With r²SCAN, we obtain for Pd5Cu2Au5 (C2/m, no. 12) a volume-normalised absorption cross-section of a small spherical particle in water over 400–700 nm of 20 μm²/μm³ and a volume-normalised absorption cross-section of a small spherical particle in water over 700–1350 nm of 4.8 μm²/μm³.
Calculations on NiAs-type FeN (P63/mmc, no. 194) with r²SCAN yield a volume-normalised absorption cross-section of a small spherical particle in water over 400–700 nm of 17 μm²/μm³ and a volume-normalised absorption cross-section of a small spherical particle in water over 700–1350 nm of 4.4 μm²/μm³.
Calculations on CeIr3B2 (P6/mmm, no. 191) with r²SCAN yield a volume-normalised absorption cross-section of a small spherical particle in water over 400–700 nm of 11 μm²/μm³ and a volume-normalised absorption cross-section of a small spherical particle in water over 700–1350 nm of 3.3 μm²/μm³.
Calculations on Ba3Cu2Zn2P4 (P-3m1, no. 164) with r²SCAN yield a volume-normalised absorption cross-section of a small spherical particle in water over 400–700 nm of 9.6 μm²/μm³ and a volume-normalised absorption cross-section of a small spherical particle in water over 700–1350 nm of 0.91 μm²/μm³.
With r²SCAN, we obtain for La5Ru2Bi (I4/mcm, no. 140) a volume-normalised absorption cross-section of a small spherical particle in water over 400–700 nm of 14 μm²/μm³ and a volume-normalised absorption cross-section of a small spherical particle in water over 700–1350 nm of 6.7 μm²/μm³.
With r²SCAN, we obtain for Sc3CSb (Cmcm) a volume-normalised absorption cross-section of a small spherical particle in water over 400–700 nm of 14 μm²/μm³ and a volume-normalised absorption cross-section of a small spherical particle in water over 700–1350 nm of 7.5 μm²/μm³.
With r²SCAN, we obtain for Ba2Mg3GaGe4 (P-4m2, no. 115) a volume-normalised absorption cross-section of a small spherical particle in water over 400–700 nm of 12 μm²/μm³ and a volume-normalised absorption cross-section of a small spherical particle in water over 700–1350 nm of 7.3 μm²/μm³.
Calculations on USbS (P4/nmm, no. 129) with r²SCAN yield a volume-normalised absorption cross-section of a small spherical particle in water over 400–700 nm of 20 μm²/μm³ and a volume-normalised absorption cross-section of a small spherical particle in water over 700–1350 nm of 5.4 μm²/μm³.
Calculations on Ca2Zn5Sn (Cmcm, no. 63) with r²SCAN yield a volume-normalised absorption cross-section of a small spherical particle in water over 400–700 nm of 19 μm²/μm³ and a volume-normalised absorption cross-section of a small spherical particle in water over 700–1350 nm of 5.3 μm²/μm³.
Calculations on Ag6SnSb (Pmm2, no. 25) with r²SCAN yield a volume-normalised absorption cross-section of a small spherical particle in water over 400–700 nm of 13 μm²/μm³ and a volume-normalised absorption cross-section of a small spherical particle in water over 700–1350 nm of 4.7 μm²/μm³.
Calculations on Ti2VRh5 (Pbam) with r²SCAN yield a volume-normalised absorption cross-section of a small spherical particle in water over 400–700 nm of 7.2 μm²/μm³ and a volume-normalised absorption cross-section of a small spherical particle in water over 700–1350 nm of 3.4 μm²/μm³.
With r²SCAN, we obtain for Y2Pd3ZnGa4 (P-4m2, no. 115) a volume-normalised absorption cross-section of a small spherical particle in water over 400–700 nm of 29 μm²/μm³ and a volume-normalised absorption cross-section of a small spherical particle in water over 700–1350 nm of 4.2 μm²/μm³.
With r2SCAN+rVV10, we obtain for HfNbS4 (C2/m, no. 12) a volume-normalised absorption cross-section of a small spherical particle in water over 400–700 nm of 15 μm²/μm³ and a volume-normalised absorption cross-section of a small spherical particle in water over 700–1350 nm of 7.7 μm²/μm³.
Calculations on beta-Sb2Te3 with r2SCAN+rVV10 yield a volume-normalised absorption cross-section of a small spherical particle in water over 400–700 nm of 6.8 μm²/μm³ and a volume-normalised absorption cross-section of a small spherical particle in water over 700–1350 nm of 1.6 μm²/μm³.
With r²SCAN, we obtain for YSc4In15 (P4/mmm, no. 123) a volume-normalised absorption cross-section of a small spherical particle in water over 400–700 nm of 14 μm²/μm³ and a volume-normalised absorption cross-section of a small spherical particle in water over 700–1350 nm of 3.4 μm²/μm³.
Calculations on ordered Sr0.5Ca0.5Ag (P4/mmm, no. 123) with r²SCAN yield a volume-normalised absorption cross-section of a small spherical particle in water over 400–700 nm of 37 μm²/μm³ and a volume-normalised absorption cross-section of a small spherical particle in water over 700–1350 nm of 12 μm²/μm³.
Calculations on Sc4MgAg3 (Pmmm, no. 47) with r²SCAN yield a volume-normalised absorption cross-section of a small spherical particle in water over 400–700 nm of 26 μm²/μm³ and a volume-normalised absorption cross-section of a small spherical particle in water over 700–1350 nm of 9.1 μm²/μm³.
Calculations on La2Pd3GaAs4 (P-4m2, no. 115) with r²SCAN yield a volume-normalised absorption cross-section of a small spherical particle in water over 400–700 nm of 16 μm²/μm³ and a volume-normalised absorption cross-section of a small spherical particle in water over 700–1350 nm of 6.4 μm²/μm³.
Calculations on Cu3TiS4 (P-43m, no. 215) with r²SCAN yield a volume-normalised absorption cross-section of a small spherical particle in water over 400–700 nm of 14 μm²/μm³ and a volume-normalised absorption cross-section of a small spherical particle in water over 700–1350 nm of 5.2 μm²/μm³.
Calculations on Y2PdPt4Si3 (P-4m2, no. 115) with r²SCAN yield a volume-normalised absorption cross-section of a small spherical particle in water over 400–700 nm of 22 μm²/μm³ and a volume-normalised absorption cross-section of a small spherical particle in water over 700–1350 nm of 6.3 μm²/μm³.
Calculations on Ta10Ge6C (P-31m) with r²SCAN yield a volume-normalised absorption cross-section of a small spherical particle in water over 400–700 nm of 13 μm²/μm³ and a volume-normalised absorption cross-section of a small spherical particle in water over 700–1350 nm of 4.6 μm²/μm³.
With r²SCAN, we obtain for Zn3In4 (P6/mmm) a volume-normalised absorption cross-section of a small spherical particle in water over 400–700 nm of 4.2 μm²/μm³ and a volume-normalised absorption cross-section of a small spherical particle in water over 700–1350 nm of 1.2 μm²/μm³.
Calculations on LaTe2S (Cmcm, no. 63) with r2SCAN+rVV10 yield a volume-normalised absorption cross-section of a small spherical particle in water over 400–700 nm of 33 μm²/μm³ and a volume-normalised absorption cross-section of a small spherical particle in water over 700–1350 nm of 1.1 μm²/μm³.
With r²SCAN, we obtain for Mg5RhAu2In2 (P4/mbm, no. 127) a volume-normalised absorption cross-section of a small spherical particle in water over 400–700 nm of 14 μm²/μm³ and a volume-normalised absorption cross-section of a small spherical particle in water over 700–1350 nm of 2.5 μm²/μm³.